| Crystal | Symmetry | Functional | Remark | Result |
|---|---|---|---|---|
| potassium sodium selenide K5NaSe3 | P-62m, hexagonal | GGA-PBEsol | doubtful | harmonic mean of the directional hole effective masses 1.169 m_0 |
| intermetallic TiWCo4 | F-43m, cubic | GGA-PBEsol | - | cell volume per atom 11.6 Å^3/atom |